Simulation summary

hexagonal HfMoN₂ [P-6m2, #187] / PET-OMat-S (machine-learned potential) / bulk modulus B 298 GPa